At the DFT (r2SCAN) level, CuInGa4Se8 (P-42m, tetragonal) shows an electron effective mass of 0.14 electron masses.
According to DFT-PBEsol, Mo3Ir2NiSi3 (P3m1, trigonal) (in the Mo3Co2NiSi3 lattice) has a density of states within about 0.2 eV of the Fermi level of 0.546 states/eV per atom, an elastic constant C11 of 323.8 GPa, an elastic constant C12 of 343.7 GPa, an elastic constant C13 of 308.2 GPa, an elastic constant C33 of 465.5 GPa and an elastic constant C44 of 53.95 GPa.
At the PET-OMat-S (machine-learned potential) level, Sc4NiPt3Cu4Sn4 (P-43m, cubic) (ε_biax = +3% in the (001) plane) shows an energy relative to the unstrained cell of 4.666 meV/atom and a mean in-plane stress, positive in tension of 1.639 GPa.
At the DFT-PBEsol level, Pt5CuSi (P4/mmm, tetragonal) (in the Pt5AgSi lattice) shows a computed band gap of 0.00 eV.
At the DFT-PBEsol level, CsPdO6I (P312, trigonal) shows an elastic constant C33 of 58.65 GPa, an elastic constant C44 of 12.24 GPa, a Poisson's ratio (Hill average) of 0.312, a longitudinal speed of sound in a polycrystal of 4.161 km/s, a transverse speed of sound in a polycrystal of 2.177 km/s and an elastic Debye temperature of 280.0 K.
At the hybrid DFT (HSE06) level, Ru4PtGa5 (P4/mmm, tetragonal) shows a bulk modulus of 222 GPa.
At the PBEsol+U+SOC level, C4H12CuN2O4 (P21/c, monoclinic) (pressure: 2 GPa) shows a largest spin moment on one atom of 0.637 μB and a largest orbital moment on one atom, in size of 0.038 μB.
At the rMS-RPBEl level, HfTiGe (P4/nmm, tetragonal) (under biaxial strain of +3% in the (110) plane, other dimensions fixed) shows a density of states within about 0.2 eV of the Fermi level of 0.801 states/eV per atom.
According to DFT-PBEsol, Cu7Ag (Fm-3m, cubic) (in the Pd7Ag lattice) has a density of states within about 0.2 eV of the Fermi level of 0.355 states/eV per atom, an elastic constant C11 of 67.72 GPa and an elastic constant C12 of 33.56 GPa.
At the rVV10 level, K2TeI6 (R-3) shows a volume of 42.1 Å³ per atom.
At the DFT-PBEsol level, SrAu2GeS2Se2 (P21212, orthorhombic) (P21212 configuration, 46% heteroatomic pairs) (remark: doubtful: it relaxed to a cell whose proportions differ from the given one's by over 8%) shows a formation energy of -0.66 eV per atom.
At the DFT-PBEsol level, BiV2F9 (P321, trigonal) shows a magnetic moment of 0.33 μB per atom.
According to BEEF-vdW, Fe2Pt2PdNi2 (C2/m, monoclinic) (+0.5% uniaxial strain parallel to [001]) has a density of states within about 0.2 eV of the Fermi level of 0.847 states/eV per atom, a spin polarisation near the Fermi level of -60.79 % and a largest spin moment on one atom of 2.880 μB.
According to DFT (r2SCAN), cadmium gallium telluride (P-42m, tetragonal) (in the MgGa2Te4 lattice) has a median energy of the optical transitions of 4.220 eV.
According to OFR2, TiNb2AlC2 (P63/mmc, hexagonal) has a density of states within about 0.4 eV of the Fermi level of 0.308 states/eV per atom.
According to DFT (r2SCAN), Hf2CN4 (P-3m1) (+1% biaxial strain in the (0001) plane) has a hole mass (harmonic mean over directions) of 1.196 m_e, an energy relative to the unstrained cell of 2.416 meV/atom and a mean in-plane stress, positive in tension of 3.100 GPa.
At the r2SCAN+rVV10 level, Fe7Co (Fm-3m) shows a volume of 11.8 Å³ per atom.
According to mBJ, Ga2AlP3 (Cm) has a computed smallest direct gap of 2.577 eV.
At the optB86b-vdW level, C8H32N4O16P4 (I-4, tetragonal) (pressure: 2 GPa) shows an electron effective mass of 1.16 electron masses.
According to DFT-PBEsol, TaAu6Ag (C2/m, monoclinic) has a density of states within about 0.2 eV of the Fermi level of 0.362 states/eV per atom.
At the SevenNet-0 (machine-learned potential) level, Y3AgPd2Si2Ge (Amm2, orthorhombic) (uniaxial [100] strain of +3%, laterally clamped) shows an energy relative to the unstrained cell of 8.123 meV/atom and a uniaxial stress, positive in tension of 4.308 GPa.
According to hybrid DFT (HSE06), dimanganese nitride (P-31m, trigonal) (remark: doubtful) has an elastic constant C44 of 52.41 GPa, a Poisson's ratio (Hill average) of 0.281, a longitudinal speed of sound in a polycrystal of 6.303 km/s, a transverse speed of sound in a polycrystal of 3.478 km/s and an elastic Debye temperature of 485.1 K.
At the PET-OMat-S (machine-learned potential) level, RuCoIr6 (P4/mmm, tetragonal) shows a bulk modulus of 297 GPa.
At the PET-OMAD-S (machine-learned potential) level, GaP (Pa-3) (on the lattice of GaAs) shows a shear modulus (Hill average) of 46.76 GPa, a Young's modulus (Hill average) of 101.5 GPa, an elastic constant C11 of 97.83 GPa, an elastic constant C12 of 12.35 GPa, an elastic constant C44 of 49.64 GPa and a Poisson's ratio (Hill average) of 0.086. When unstrained GaP (F-43m) is measured, the shear modulus is 56.5 GPa, the Young's modulus is 140 GPa and the Poisson's ratio is 0.305 (298 K).
At the DFT (r2SCAN) level, C8H4N2 (P21/c) (remark: doubtful: it includes the strain energy of another functional's geometry) shows a formation energy of 0.10 eV per atom.
According to rVV10, Ne (Fm-3m) has an electron effective mass of 0.77 electron masses. In experiments on Ne (solid, Fm-3m), the electron mass is 0.5 m_e (from Wannier series of CH3I impurity, impurity exciton spectra).
At the hybrid DFT (HSE06) level, Li2HgSiSSe3 (Cm, monoclinic) shows a computed band gap of 2.27 eV.
At the DFT-PBEsol level, PbMn2Cl6 (P-31m, trigonal) (+1% uniaxial strain parallel to [0001]) shows a magnetic moment of 1.11 μB per atom.
According to hybrid DFT (HSE06), Th4N2Bi2SO (C222, orthorhombic) has a volume of 23.2 Å³ per atom.
According to RPA@r2SCAN, scandium dioxide (Fm-3m, cubic) has a formation energy of -2.75 eV per atom.
At the hybrid DFT (HSE06) level, GdCoPbSi2 (Aem2, orthorhombic) (pressure: 10 GPa) shows a magnetic moment of 1.40 μB per atom.
At the hybrid DFT (HSE06) level, Ag2HgGeSe2Te2 (C2, monoclinic) shows a computed band gap of 0.70 eV.